| Formula | Case | Method | Remark | (+1/-1) charge transition level above the VBM of Si0.25Ge0.75 [eV] |
|---|---|---|---|---|
| regular Si-Si bond + H, near the SiO2/Si0.25Ge0.75(001) interface (Si0.25Ge0.75 relaxed) | 0.7 Å into the Si0.25Ge0.75 from interface 2 | r2SCAN | one site in one model; the passivant doesn't stay bonded at the defect; the defect moves or rebonds away from this site; its rebonding leaves an atom further out short of a bond; the same calculation in HSE06 missed its lab check | 0.21 |